Calculated properties

Within r2SCAN+DMFT at 600 K with a fixed double counting, paramagnetic, with an assumed rate for phonons, TcCo2In4 (space group P4/mmm, No. 123) (remark: with mostly assumed scattering) is found to have a dc resistivity ρ at T = 600 K (DMFT) of 58 micro-ohm cm.
Within r2SCAN+DMFT at 600 K with a fixed double counting, paramagnetic, with an assumed rate for phonons, Cr5S8 (space group C2/m) is found to have a dc resistivity ρ at T = 600 K (DMFT) of 644 micro-ohm cm and a DMFT Seebeck coefficient at 600 K of 69.8 μV K⁻¹.
Sr2LaFe2O7 (space group Cmme) was studied in PBEsol+DMFT at 600 K, paramagnetic, with an assumed rate for phonons, where its dc resistivity ρ at T = 600 K (DMFT) equals 1028 micro-ohm cm and its DMFT Seebeck coefficient at 600 K equals 5.5 μV K⁻¹.
Fe2Co3Si (space group P-3m1, No. 164) (double counting: fixed, bands: r2scan, kelvin: 600) was studied in r2SCAN+DMFT at 600 K with a fixed double counting, paramagnetic, with an assumed rate for phonons, where its dc resistivity ρ at T = 600 K (DMFT) equals 154.7 micro-ohm cm and its S(600 K) from paramagnetic DMFT equals -23 μV K⁻¹.
Within r2SCAN+DMFT at 600 K with a fixed double counting, paramagnetic, with an assumed rate for phonons, Fe9Co7 (space group Pm-3m, No. 221) is found to have a dc resistivity ρ at T = 600 K (DMFT) of 80 micro-ohm cm and a DMFT Seebeck coefficient at 600 K of -1.9 μV K⁻¹.
Fe3Rh (space group P4/mmm, No. 123) was studied in r2SCAN+DMFT at 600 K with a fixed double counting, paramagnetic, with an assumed rate for phonons, where its dc resistivity ρ at T = 600 K (DMFT) equals 74 micro-ohm cm and its DMFT Seebeck coefficient at 600 K equals 0.6 μV K⁻¹.
Mn3Fe2 (space group R-3m, No. 166) was studied in r2SCAN+DMFT at 600 K with a fixed double counting, paramagnetic, with an assumed rate for phonons, where its dc resistivity ρ at T = 600 K (DMFT) equals 114 micro-ohm cm and its S(600 K) from paramagnetic DMFT equals 1 μV K⁻¹.
L21 Co2FeGa was studied in r2SCAN+DMFT at 600 K with a fixed double counting, paramagnetic, with an assumed rate for phonons, where its dc resistivity ρ at T = 600 K (DMFT) equals 201 micro-ohm cm and its S(600 K) from paramagnetic DMFT equals -18 μV K⁻¹.
C15b ZrNi5 was studied in r2SCAN+DMFT at 600 K with a fixed double counting, paramagnetic, with an assumed rate for phonons (remark: with mostly assumed scattering), where its dc resistivity ρ at T = 600 K (DMFT) equals 66 micro-ohm cm.
Within r2SCAN+DMFT at 600 K with a fixed double counting, paramagnetic, with an assumed rate for phonons, FeCo5Ga2 (space group I4/mmm, No. 139) is found to have a dc resistivity ρ at T = 600 K (DMFT) of 145.8 micro-ohm cm and a S(600 K) from paramagnetic DMFT of -2 μV K⁻¹.
Within r2SCAN+DMFT at 600 K with a fixed double counting, paramagnetic, with an assumed rate for phonons, Heusler Co2MnSi (space group Fm-3m, No. 225) is found to have a dc resistivity ρ at T = 600 K (DMFT) of 170 micro-ohm cm and a S(600 K) from paramagnetic DMFT of -25 μV K⁻¹.
Within r2SCAN+DMFT at 600 K with a fixed double counting, paramagnetic, with an assumed rate for phonons, Mn8Ge (space group Fmmm) is found to have a dc resistivity ρ at T = 600 K (DMFT) of 156 micro-ohm cm and a S(600 K) from paramagnetic DMFT of -1 μV K⁻¹.
Within r2SCAN+DMFT at 600 K with a fixed double counting, paramagnetic, with an assumed rate for phonons, Fe3Co3Si2 (space group R3m, No. 160) is found to have a dc resistivity ρ at T = 600 K (DMFT) of 173 micro-ohm cm and a S(600 K) from paramagnetic DMFT of -37 μV K⁻¹.
HfMoMn (space group Imma) was studied in r2SCAN+DMFT at 600 K with a fixed double counting, paramagnetic, with an assumed rate for phonons (remark: with mostly assumed scattering), where its dc resistivity ρ at T = 600 K (DMFT) equals 57 micro-ohm cm.
Mn5Fe3 (space group Cmmm) was studied in r2SCAN+DMFT at 600 K with a fixed double counting, paramagnetic, with an assumed rate for phonons, where its dc resistivity ρ at T = 600 K (DMFT) equals 63.2 micro-ohm cm and its S(600 K) from paramagnetic DMFT equals -1 μV K⁻¹.
Within r2SCAN+DMFT at 600 K with a fixed double counting, paramagnetic, with an assumed rate for phonons, MnSn2 (space group I4/mcm, No. 140) is found to have a dc resistivity ρ at T = 600 K (DMFT) of 111 micro-ohm cm.
Hf2TaMn3 (space group P63/mmc, No. 194) was studied in r2SCAN+DMFT at 600 K with a fixed double counting, paramagnetic, with an assumed rate for phonons (remark: with mostly assumed scattering), where its dc resistivity ρ at T = 600 K (DMFT) equals 89 micro-ohm cm.
Heusler Cu2MnSn was studied in r2SCAN+DMFT at 600 K with a fixed double counting, paramagnetic, with an assumed rate for phonons, where its dc resistivity ρ at T = 600 K (DMFT) equals 148 micro-ohm cm and its DMFT Seebeck coefficient at 600 K equals 9.7 μV K⁻¹.
Within r2SCAN+DMFT at 600 K with a fixed double counting, paramagnetic, with an assumed rate for phonons, ScMn2SiC (space group Cmcm, No. 63) is found to have a dc resistivity ρ at T = 600 K (DMFT) of 139 micro-ohm cm.
CaMn2Ge2 (space group I4/mmm) was studied in r2SCAN+DMFT at 600 K with a fixed double counting, paramagnetic, with an assumed rate for phonons, where its dc resistivity ρ at T = 600 K (DMFT) equals 334 micro-ohm cm.
MnFe5 (space group Cmmm, No. 65) (double counting: fixed, bands: r2scan, kelvin: 600) was studied in r2SCAN+DMFT at 600 K with a fixed double counting, paramagnetic, with an assumed rate for phonons, where its dc resistivity ρ at T = 600 K (DMFT) equals 80 micro-ohm cm and its S(600 K) from paramagnetic DMFT equals -1 μV K⁻¹.
Within r2SCAN+DMFT at 600 K with a fixed double counting, paramagnetic, with an assumed rate for phonons, V3Fe3C (space group Fd-3m, No. 227) is found to have a dc resistivity ρ at T = 600 K (DMFT) of 94 micro-ohm cm.
Within r2SCAN+DMFT at 600 K with a fixed double counting, paramagnetic, with an assumed rate for phonons, Tc8Co (space group I4/mmm, No. 139) (remark: with mostly assumed scattering) is found to have a dc resistivity ρ at T = 600 K (DMFT) of 14 micro-ohm cm and a DMFT Seebeck coefficient at 600 K of 5.3 μV K⁻¹.
NaRuO2 (space group C2/m, No. 12) was studied in r2SCAN+DMFT at 600 K, paramagnetic, with an assumed rate for phonons, where its dc resistivity ρ at T = 600 K (DMFT) equals 581 micro-ohm cm.
Fe4Ni5 (space group I4/mmm, No. 139) (double counting: fixed, bands: r2scan, kelvin: 600) was studied in r2SCAN+DMFT at 600 K with a fixed double counting, paramagnetic, with an assumed rate for phonons, where its dc resistivity ρ at T = 600 K (DMFT) equals 78 micro-ohm cm and its DMFT Seebeck coefficient at 600 K equals 4 μV K⁻¹.
ZrMn6Sn6 (space group P6/mmm, No. 191) was studied in r2SCAN+DMFT at 600 K with a fixed double counting, paramagnetic, with an assumed rate for phonons, where its dc resistivity ρ at T = 600 K (DMFT) equals 214 micro-ohm cm and its DMFT Seebeck coefficient at 600 K equals -1.5 μV K⁻¹.
Within r2SCAN+DMFT at 600 K, paramagnetic, with an assumed rate for phonons, Ba3ZrRu2O9 (space group P63/mmc, No. 194) is found to have a dc resistivity ρ at T = 600 K (DMFT) of 2830 micro-ohm cm and a DMFT Seebeck coefficient at 600 K of 21.8 μV K⁻¹.
Within r2SCAN+DMFT at 600 K, paramagnetic, with an assumed rate for phonons, InIrO4 (space group P21/c, No. 14) (remark: with mostly assumed scattering) is found to have a dc resistivity ρ at T = 600 K (DMFT) of 155 micro-ohm cm.
Within r2SCAN+DMFT at 600 K with a fixed double counting, paramagnetic, with an assumed rate for phonons, Co2VSi (space group Fm-3m, No. 225) (remark: with mostly assumed scattering) is found to have a dc resistivity ρ at T = 600 K (DMFT) of 88 micro-ohm cm.
Within r2SCAN+DMFT at 600 K with a fixed double counting, paramagnetic, with an assumed rate for phonons, TiCoGe (space group P-62m, No. 189) (remark: with mostly assumed scattering) is found to have a dc resistivity ρ at T = 600 K (DMFT) of 115 micro-ohm cm and a DMFT Seebeck coefficient at 600 K of 28 μV K⁻¹.
Within r2SCAN+DMFT at 600 K with a fixed double counting, paramagnetic, with an assumed rate for phonons, C38-type MnAlGe is found to have a dc resistivity ρ at T = 600 K (DMFT) of 316 micro-ohm cm.
Within r2SCAN+DMFT at 600 K with a fixed double counting, paramagnetic, with an assumed rate for phonons, CaMnC (space group P42/nnm) (double counting: fixed, bands: r2scan, kelvin: 600) is found to have a dc resistivity ρ at T = 600 K (DMFT) of 265 micro-ohm cm and a DMFT Seebeck coefficient at 600 K of -3.9 μV K⁻¹.